DFT results

| formula | system | method | remark | Ir 4f7/2 core-electron binding energy (CEBE) from E$_{F}$ on a scale anchored to one measured line [eV] | Ir 4f7/2 chemical shift referenced to the substrate's own Ir 4f7/2 line [eV] |
|---|---|---|---|---|---|
| clean Ir(111) | surface Ir atom (bonded to 9 Ir, and to O of the adsorbate; level with the adsorbate-free surface's top heavy atom) beside intact adsorbed MoOCl4, 0.98 nm⁻² coverage | RPBE ΔSCF on r2SCAN+rVV10 geometries | its lab check passed, but had no case like this; partly dissociated, with a bond stretched by over 18%; at best metastable, as a reacted form is lower | 60.75 | -0.06 |